crystal; symmetry; case; theory; remark; result
Rh₂Si; Pnma, #62; stoichiometric compound; RPBE + transition-state theory with r2SCAN vibrations; "the same calculation in r2SCAN missed its lab check on diffusion in compounds; a lower path may exist"; "Ea(Df.u., ∥ a, 300 °C) for net transport of whole formula units, non-tracer 3.80 eV; base-10 logarithm of the formula-unit diffusion coefficient for net, non-tracer transport parallel to a, in cm²/s, at 100 °C -50.6; base-10 logarithm of the formula-unit diffusion coefficient for net, non-tracer transport parallel to a, in cm²/s, at 300 °C -32.8; base-10 logarithm of the formula-unit diffusion coefficient for net, non-tracer transport parallel to a, in cm²/s, at 400 °C -27.8"
In-Ga-Zn oxide (amorphous, 3:2:1 metal atomic ratio); -; O atom (bonded to 3 In and 1 Ga at 1.94 to 2.24 Å), defect-free, melt-quenched sample 2; r2SCAN meta-GGA; "such values missed their lab check; a learned potential made the glass"; "C_Q(¹⁷O) 2.27 MHz; ηQ 0.67"